| formula | symmetry | system | functional | remark | substitution energy [eV] |
|---|---|---|---|---|---|
| Pd-Ni-Sn compound PdNi2Sn | P4/mmm | Cd_Pd, sublattice concentration 1/8 | DFT-HSE06 | doubtful: it includes the strain energy of another functional's geometry | 0.98 |
| Cu3Au-type TiIr3 | - | Nb_Ti, sublattice concentration 1/8 | vdW-DF-cx | doubtful: it includes the strain energy of another functional's geometry | 0.29 |
| titanium tantalum indium carbide Ti3TaIn2C2 | P3m1 | Nb_Ta, sublattice concentration 1/4 | DFT-r2SCAN | - | -0.07 |
| copper chromium selenide CuCr2Se4 | I41/amd | Bi_Cu, sublattice concentration 1/4 | PET-OMat-S (machine-learned potential) | - | 0.90 |
| Zn3S2Se | P63mc | P_S (site 1 of 2), sublattice concentration 1/16 | DFT-PBEsol | - | 2.21 |
| Ca2Zn3InGa4 | C222 | Na substituting for Ca, 1 in 6 | MACE-MPA-0 (machine-learned potential) | - | 1.26 |
| Cu2HgSnTe4 | I-42m | Pd substituting for Cu, 1 in 8 | AM05 | doubtful: it includes the strain energy of another functional's geometry | -0.11 |
| silver copper indium telluride Ag3CuIn4Te8 | P-4 | As_Te (next to 1 Ag, 1 Cu and 2 In), sublattice concentration 1/16 | DFT-HSE06 | - | 1.39 |
| lithium silver thallium chloride Li2AgTlCl6 | R3 | Ti_Tl, sublattice concentration 1/4 | DFT-r2SCAN | - | -3.95 |
| strontium palladium copper boride SrPd3CuB | P6/mmm | Ag_Pd, sublattice concentration 1/18 | DFT-PBEsol | - | 1.17 |
| In3GaAl3P7 | R3m | Sn substituting for In (site 1 of 3), 1 in 9 | r2SCAN+SOC | doubtful: it includes the strain energy of another functional's geometry | 1.64 |
| Ga3AlP3Sb | Amm2 | Ti_Al, sublattice concentration 1/4 | r2SCAN+rVV10 | - | 0.81 |
| Mg-Au-Ag compound Mg2AuAg | P4/mmm | Cd_Mg, sublattice concentration 1/16 | DFT-PBEsol | - | 0.49 |
| Sn3Ge8Si | Pmm2 | P_Sn (next to 2 Si and 2 Sn), sublattice concentration 1/12 | r2SCAN+SOC | doubtful: it includes the strain energy of another functional's geometry | 0.07 |
| Nb-Au compound Nb3Au2 | I4/mmm | Cr_Nb (next to 5 Au and 9 Nb), sublattice concentration 1/15 | DFT-HSE06 | doubtful | 0.94 |
| tetradymite-type Bi2Te2Se | - | Si_Se, sublattice concentration 1/7 | r2SCAN+D3(BJ) | - | 3.26 |
| indium tin oxide In2SnO5 | Cmcm | Ga_In, sublattice concentration 1/8 | PET-MAD-S 1.6 (machine-learned potential) | - | -0.26 |
| Mg2Ni3As | P63/mmc | In substituting for Mg, 1 in 12 | r2SCAN+SOC | doubtful: it includes the strain energy of another functional's geometry | 0.44 |
| HfZr2TiSi8 | Amm2 | W substituting for Zr, 1 in 8 | r2SCAN+SOC | doubtful: it includes the strain energy of another functional's geometry | 2.85 |
| Ga5BAs6 | P1 | S_As (site 5 of 6), sublattice concentration 1/24 | DFT (LDA) | doubtful: it includes the strain energy of another functional's geometry | -0.29 |
| sodium indium germanide NaInGe | F-43m | Hg_Na, sublattice concentration 1/8 | AM05 | doubtful: it includes the strain energy of another functional's geometry | 0.93 |
| Ca-Mg-Zn compound Ca2Mg3Zn | R-3m | In_Zn, sublattice concentration 1/4 | DFT-PBEsol | - | -0.66 |
| orthorhombic ZnSiN2 | Pna21 | Sb substituting for Si, 1 in 8 | DFT (LDA) | doubtful: it includes the strain energy of another functional's geometry | 6.44 |
| Nb-Ru-Au compound Nb6RuAu | Pm-3 | Li_Au, sublattice concentration 1/4 | r2SCAN+SOC | - | 2.15 |
| Mn2CoPtNi2Al2 | P-4m2 | Fe_Mn, sublattice concentration 1/8 | DFT-PBEsol | - | 0.16 |
| sodium molybdenum oxide NaMoO2 | P-1 | Ta_Mo (site 2 of 2), sublattice concentration 1/8 | DFT-PBEsol | - | -0.88 |
| Pb2ZrNbO6 | R3m | Au substituting for Pb (site 1 of 2), 1 in 8 | PET-OMAD-S (machine-learned potential) | - | -0.35 |
| magnesium lanthanum iridium germanide MgLa2Ir3Ge4 | C222 | Ga_Ge (site 1 of 3), sublattice concentration 1/12 | DFT-PBEsol | - | 0.20 |
| Sc-Hf-Al compound ScHf2Al9 | P4/mmm | Pb_Al (site 4 of 4), sublattice concentration 1/36 | r2SCAN+SOC | doubtful: it includes the strain energy of another functional's geometry | 1.72 |
| Zr-Zn compound ZrZn3 | P63/mmc | W_Zr, sublattice concentration 1/6 | DFT-PBEsol | - | 2.41 |
| Mn5Si3-type Zr5Si3 | P63/mcm | Sn substituting for Si, 1 in 12 | PET-OMat-S (machine-learned potential) | - | 0.94 |
| Cd5HgS3Se3 | Cm | Ga_Cd (site 1 of 5), sublattice concentration 1/15 | TM | doubtful: it includes the strain energy of another functional's geometry | 0.46 |